When SrMg2Al2N4 [Cm] is calculated with r2SCAN meta-GGA, the mean longitudinal polar phonon is 61 meV.